DFT results

ZrO2 in the antipolar Pbca structure with a cation-site Sn doping level of 6.25% (in-plane cell vectors of the polar phase's (111) plane scaled by +2% biaxial strain, own orientation of lowest energy, one special quasi-random Zr30Sn2O64 cell) was studied in r2SCAN+rVV10, where its effective coordination number of Sn equals 6.8, its mean bond length of Sn equals 2.148 Å, its effective coordination number of Zr equals 6.8, its mean bond length of Zr equals 2.165 Å, its effective coordination number of O equals 3.4 and its mean bond length of O equals 2.162 Å.